{"compound": "trigonal S2 Se1 Te3 Zn6", "space_group": "P31m", "method": "GGA-PBEsol", "minimum optical phonon frequency ω_min at the Γ point (imaginary modes negative) [1/cm]": 47.05}
{"compound": "NbMo3O8", "space_group": "C222", "method": "SevenNet-l3i5 (machine-learned potential)", "minimum optical phonon frequency ω_min at the Γ point (imaginary modes negative) [1/cm]": 84.50}
{"compound": "monoclinic Co1 Ni2 Pt1 Si4", "space_group": "P2_1/m", "method": "GFN1-xTB (tight binding)", "remark": "doubtful: it relaxed to a cell whose proportions differ from the given one's by over 8%", "minimum optical phonon frequency ω_min at the Γ point (imaginary modes negative) [1/cm]": 48.95}
{"compound": "trigonal Hf1 S1 Se1", "space_group": "P3m1", "system": "+1.5% isotropic strain within the (0001) plane", "method": "PBE+D3(BJ)", "minimum optical phonon frequency ω_min at the Γ point (imaginary modes negative) [1/cm]": 111.0}
{"compound": "B1 AlN", "system": "-1% isotropic strain within the (111) plane", "experiment": "unstrained AlN (P63mc): electronic permittivity 4.6, refractive index 2.15 (at 413.3 nm)", "method": "GGA-PBEsol", "minimum optical phonon frequency ω_min at the Γ point (imaginary modes negative) [1/cm]": 487.2, "relative permittivity ε_r (electronic contribution, averaged over directions)": 5.096, "direction-averaged n(0)": 2.257, "double refraction (n_e − n_o)": 0.015}
{"compound": "ilmenite-type ZnTiO3", "space_group": "R-3", "method": "GGA-PBEsol", "minimum optical phonon frequency ω_min at the Γ point (imaginary modes negative) [1/cm]": 138.4, "relative permittivity ε_r (electronic contribution, averaged over directions)": 5.901, "direction-averaged n(0)": 2.429, "double refraction (n_e − n_o)": -0.240}
{"compound": "orthorhombic As3 B2 Ga1", "space_group": "Imm2", "system": "+1% isotropic strain within the (001) plane", "method": "GGA-PBE", "minimum optical phonon frequency ω_min at the Γ point (imaginary modes negative) [1/cm]": 98.10}
{"compound": "Ta2WC3", "space_group": "Cmcm", "method": "GGA-PBEsol", "minimum optical phonon frequency ω_min at the Γ point (imaginary modes negative) [1/cm]": 97.59}
{"compound": "rhombohedral Ag1 Cu3 O2", "space_group": "R-3m", "method": "GGA-PBEsol", "minimum optical phonon frequency ω_min at the Γ point (imaginary modes negative) [1/cm]": 80.69}
{"compound": "orthorhombic B4 Mg1 Sc1", "space_group": "Pmmm", "method": "SevenNet-0 (machine-learned potential)", "minimum optical phonon frequency ω_min at the Γ point (imaginary modes negative) [1/cm]": 168.2}
{"compound": "cubic Al1 Cs3 F6", "space_group": "Fm-3m", "method": "SevenNet-0 (machine-learned potential)", "minimum optical phonon frequency ω_min at the Γ point (imaginary modes negative) [1/cm]": -31.41}
{"compound": "orthorhombic Ca1 Ge6 N8", "space_group": "Imm2", "method": "PET-MAD-S 1.6 (machine-learned potential)", "minimum optical phonon frequency ω_min at the Γ point (imaginary modes negative) [1/cm]": 52.05}
{"compound": "CaAl2TiO6", "space_group": "R32", "method": "GGA-PBE", "minimum optical phonon frequency ω_min at the Γ point (imaginary modes negative) [1/cm]": -313.8}
{"compound": "cubic N8 Si1 Zr5", "space_group": "F-43m", "method": "PET-OMat-S (machine-learned potential)", "minimum optical phonon frequency ω_min at the Γ point (imaginary modes negative) [1/cm]": 33.54}
{"compound": "Ga3AlAs4", "space_group": "P-4m2", "system": "-1% biaxial strain in the (001) plane", "method": "r2SCAN+D3(BJ)", "minimum optical phonon frequency ω_min at the Γ point (imaginary modes negative) [1/cm]": 70.75}
{"compound": "monoclinic ordered Ga0.125Al0.875P", "space_group": "Pm", "method": "GFN1-xTB (tight binding)", "minimum optical phonon frequency ω_min at the Γ point (imaginary modes negative) [1/cm]": 83.17}
{"compound": "C-type Lu2Si2O7", "system": "uniaxial strain ∥ [100]: +2.4%", "experiment": "Lu2Si2O7 (C2/m): refractive index 1.74 (Ce-doped)", "method": "GGA-PBEsol", "minimum optical phonon frequency ω_min at the Γ point (imaginary modes negative) [1/cm]": 87.85, "relative permittivity ε_r (electronic contribution, averaged over directions)": 3.329, "direction-averaged n(0)": 1.824}
{"compound": "hexagonal O2 Si1", "space_group": "P6_322", "system": "at 8 gigapascals", "method": "MACE-MPA-0 (machine-learned potential)", "minimum optical phonon frequency ω_min at the Γ point (imaginary modes negative) [1/cm]": -84.60}
{"compound": "trigonal Cd1 Hg1 S1 Te1", "space_group": "P3m1", "system": "+2% isotropic strain within the (0001) plane", "method": "Stillinger-Weber (force field)", "minimum optical phonon frequency ω_min at the Γ point (imaginary modes negative) [1/cm]": 55.33}
{"compound": "rhombohedral Hg1 S1 Se1 Zn1", "space_group": "R3m", "system": "-3.6% strain along [0001], no Poisson relaxation", "method": "PET-OMAD-S (machine-learned potential)", "minimum optical phonon frequency ω_min at the Γ point (imaginary modes negative) [1/cm]": 25.52}
{"compound": "Ba2LaNbO6", "space_group": "C2/m", "method": "GGA-PBEsol", "minimum optical phonon frequency ω_min at the Γ point (imaginary modes negative) [1/cm]": 62.54}
{"compound": "cubic Al3 Te4", "space_group": "Fd-3m", "method": "MACE-MPA-0 (machine-learned potential)", "minimum optical phonon frequency ω_min at the Γ point (imaginary modes negative) [1/cm]": 48.34}
{"compound": "AuCr2MnO4", "space_group": "C2/m", "method": "MACE-MPA-0 (machine-learned potential)", "minimum optical phonon frequency ω_min at the Γ point (imaginary modes negative) [1/cm]": 48.54}
{"compound": "Ga3AlN2Sb2", "space_group": "Cmm2", "method": "PET-MAD-S 1.6 (machine-learned potential)", "minimum optical phonon frequency ω_min at the Γ point (imaginary modes negative) [1/cm]": -231.9}
{"compound": "tetragonal ordered Ge0.25Si0.75", "space_group": "P-4m2", "method": "GGA-PBEsol", "minimum optical phonon frequency ω_min at the Γ point (imaginary modes negative) [1/cm]": 116.9}
{"compound": "orthorhombic Hf1 O8 Ti1 Zr2", "space_group": "C222", "system": "uniaxial strain ∥ [001]: +0.8%", "method": "PET-OMat-S (machine-learned potential)", "minimum optical phonon frequency ω_min at the Γ point (imaginary modes negative) [1/cm]": 100.6}
{"compound": "TiNbAl2", "space_group": "Cmmm", "method": "GGA-PBEsol", "minimum optical phonon frequency ω_min at the Γ point (imaginary modes negative) [1/cm]": 137.7}
{"compound": "cubic Cr1 Cs1 Li1 O4", "space_group": "F-43m", "method": "GGA-PBEsol", "minimum optical phonon frequency ω_min at the Γ point (imaginary modes negative) [1/cm]": -58.72}
{"compound": "BAl2Sb3", "space_group": "I-4m2", "method": "r2SCAN meta-GGA", "minimum optical phonon frequency ω_min at the Γ point (imaginary modes negative) [1/cm]": 61.92}
{"compound": "hexagonal Au1 Na1 Te1", "space_group": "P6_3/mmc", "system": "uniaxial strain ∥ [0001]: -1%", "method": "MACE-MPA-0 (machine-learned potential)", "minimum optical phonon frequency ω_min at the Γ point (imaginary modes negative) [1/cm]": 15.40}
{"compound": "4H-Ge", "system": "+2% isotropic strain within the (0001) plane", "method": "PET-OMAD-S (machine-learned potential)", "minimum optical phonon frequency ω_min at the Γ point (imaginary modes negative) [1/cm]": 49.92}
{"compound": "Al3P3As8", "space_group": "P-6", "method": "PET-OMat-S (machine-learned potential)", "minimum optical phonon frequency ω_min at the Γ point (imaginary modes negative) [1/cm]": -122.2}